First-principles data

| compound | functional | work of separation [J/m²] | shortest distance across [Å] | contact potential [eV] |
|---|---|---|---|---|
| P-62m Pd2Si(11-21) on P63/mmc Cr2AlC(0001) | r²SCAN+rVV10 | 4.31 | 2.38 | 0.34 |